Simulation summary

| Compound | Space group | Case | Theory | Result |
|---|---|---|---|---|
| ZnNaAgSnSe4 | C2 | pressurized to 2 GPa | GGA-PBE | me* 0.20 m₀ |
| Na3Cr2Co2O8 | Pmmn | - | PBE+U | volume 10.9 Å3/atom |